Q: What does r2SCAN+rVV10 give for monolayer H-MoTe2 on a polar monolayer of CuInP2S6 (√3×√3 on 1×1 cells, rotated by 30°, the polar layer strained to fit, as the polar layer's dipole switches from away from H-MoTe2 to toward it) (remark: not checked against measurements)?
A: The ΔE/A is -2.02 meV/Å^2, the shift of the electrostatic potential in the vacuum above relative to that in the vacuum below is 1.071 V, the change in the conduction band offset (H-MoTe2's edge minus the polar layer's) is -0.639 eV and the change in the mean electrostatic potential at H-MoTe2's atoms relative to the polar layer's is 0.589 V.

Task: estimate the optB86b-vdW result for polar α-In2Se3-type monolayer Ga2Se3 covered with a monolayer of WSe2 (2×2 on √3×√3 cells, rotated by 30°, the polar layer strained to fit, as the polar layer's dipole switches from away from WSe2 to toward it) (remark: not checked against measurements).
Answer: ΔE/A 1.08 meV/Å^2, shift of the WSe2 valence band maximum relative to that of the polar layer -0.980 eV and change in the average electrostatic potential at the WSe2 atoms relative to that at the polar-layer atoms 0.966 V

Task: estimate the r2SCAN+rVV10 result for monolayer WSe2 on a polar monolayer of α-In2Se3-type In2S3 (2×2 on √3×√3 cells, rotated by 30°, the polar layer strained to fit, as the polar layer's dipole switches from away from WSe2 to toward it) (remark: not checked against measurements; rough, as the gap is nearly or fully closed).
Answer: ΔE/A 0.83 meV/Å^2, change in conduction band alignment (CBM of WSe2 referenced to the polar layer's CBM) -1.392 eV and change in the average electrostatic potential at the WSe2 atoms relative to that at the polar-layer atoms 1.434 V

Q: What does r2SCAN+rVV10 give for monolayer ZrSe2 on a polar monolayer of α-In2Se3-type Ga2Se3 (1×1 on 1×1 cells, the polar layer strained to fit, as the polar layer's dipole switches from away from ZrSe2 to toward it) (remark: not checked against measurements; rough, as the gap is nearly or fully closed)?
A: The ΔE/A is 0.75 meV/Å^2, the change in conduction band alignment (CBM of ZrSe2 referenced to the polar layer's CBM) is -1.188 eV and the change in the average electrostatic potential at the ZrSe2 atoms relative to that at the polar-layer atoms is 1.185 V.

Q: What does HSE06-D3(BJ) on r2SCAN+rVV10 geometries give for monolayer PtSe2 on a polar monolayer of CuInP2Se6 (√3×√3 on 1×1 cells, rotated by 30°, the polar layer strained to fit, as the polar layer's dipole switches from away from PtSe2 to toward it) (remark: not checked against measurements; probably too large, from the D3 term)?
A: The ΔE/A is -2.66 meV/Å^2.

Task: estimate the optB86b-vdW result for polar α-In2Se3-type monolayer Ga2S3 covered with a monolayer of PtS2 (1×1/1×1 stack, matching strain applied to the polar layer, its polarization P switched away → toward PtS2) (remark: not checked against measurements).
Answer: ΔE/A 0.93 meV/Å^2, shift of the electrostatic potential in the vacuum above relative to that in the vacuum below 2.836 V, shift of the PtS2 valence band maximum relative to that of the polar layer -1.365 eV, change in conduction band alignment (CBM of PtS2 referenced to the polar layer's CBM) -1.365 eV and change in the average electrostatic potential at the PtS2 atoms relative to that at the polar-layer atoms 1.373 V

Task: estimate the r2SCAN+rVV10 result for monolayer HfSe2 on a polar monolayer of α-In2Se3-type In2S3 (1×1 on 1×1 cells, the polar layer strained to fit, as the polar layer's dipole switches from away from HfSe2 to toward it) (remark: not checked against measurements).
Answer: ΔE/A 0.58 meV/Å^2, shift of the HfSe2 valence band maximum relative to that of the polar layer -1.656 eV, change in conduction band alignment (CBM of HfSe2 referenced to the polar layer's CBM) -1.521 eV and change in the average electrostatic potential at the HfSe2 atoms relative to that at the polar-layer atoms 1.620 V

Q: What does HSE06-D3(BJ) on r2SCAN+rVV10 geometries give for polar α-In2Se3-type monolayer Ga2Se3 covered with a monolayer of BN (√7×√7 on √3×√3 cells, rotated by 11°, the polar layer strained to fit, as the polar layer's dipole switches from away from BN to toward it) (remark: not checked against measurements)?
A: The ΔE/A is 0.53 meV/Å^2 and the shift of the electrostatic potential in the vacuum above relative to that in the vacuum below is 2.557 V.

Q: What does HSE06-D3(BJ) on r2SCAN+rVV10 geometries give for a single MoS2 sheet placed on a single polar sheet of CuGaP2Se6 (2×2/1×1 stack, matching strain applied to the polar layer, its polarization P switched away → toward MoS2) (remark: not checked against measurements; probably too large, from the D3 term)?
A: The ΔE/A is -3.89 meV/Å^2.

Task: estimate the optB86b-vdW result for monolayer WS2 on a polar monolayer of CuInP2Se6 (2×2 on 1×1 cells, the polar layer strained to fit, as the polar layer's dipole switches from away from WS2 to toward it) (remark: not checked against measurements).
Answer: ΔE/A -1.52 meV/Å^2, shift of the electrostatic potential in the vacuum above relative to that in the vacuum below 0.647 V, shift of the WS2 valence band maximum relative to that of the polar layer -0.289 eV, change in conduction band alignment (CBM of WS2 referenced to the polar layer's CBM) -0.328 eV and change in the average electrostatic potential at the WS2 atoms relative to that at the polar-layer atoms 0.313 V

Task: estimate the optB86b-vdW result for polar α-In2Se3-type monolayer Ga2S3 covered with a monolayer of SnS2 (1×1/1×1 stack, matching strain applied to the polar layer, its polarization P switched away → toward SnS2) (remark: not checked against measurements).
Answer: ΔE/A 0.68 meV/Å^2, shift of the electrostatic potential in the vacuum above relative to that in the vacuum below 2.674 V, shift of the SnS2 valence band maximum relative to that of the polar layer -1.334 eV, change in conduction band alignment (CBM of SnS2 referenced to the polar layer's CBM) -1.513 eV and change in the average electrostatic potential at the SnS2 atoms relative to that at the polar-layer atoms 1.296 V

Task: estimate the HSE06-D3(BJ) on r2SCAN+rVV10 geometries result for monolayer HfS2 on a polar monolayer of CuInP2S6 (√3×√3 on 1×1 cells, rotated by 30°, the polar layer strained to fit, as the polar layer's dipole switches from away from HfS2 to toward it) (remark: not checked against measurements; probably too large, from the D3 term).
Answer: ΔE/A -4.00 meV/Å^2